Calculated properties

crystal; symmetry; case; theory; remark; result
molybdenum tin antimonide Mo2Sn3Sb; Fmm2; -; PET-OMat-S (machine-learned potential); -; "shear modulus (Hill average) 73.70 GPa; Young's modulus (Hill average) 182.5 GPa; Poisson's ratio (Hill average) 0.238; longitudinal speed of sound in a polycrystal 4.931 km/s; transverse speed of sound in a polycrystal 2.892 km/s; elastic Debye temperature 345.8 K"
GeSiTi2Y2; P4mm; -; LDA; -; volume 19.6 Å³ per atom
GeO8Zr3; I-42m; -1% equibiaxial strain in (110); HSE12s; -; calculated band gap 5.94 eV
intermetallic W2NbIr; P42/mmc; -; MS-PBEl; doubtful: it includes the strain energy of another functional's geometry; formation energy -0.17 eV per atom